Simulation summary

1. AgNb2Se4 in Cmcm: HSE06 theoretical bandgap energy 0.33 eV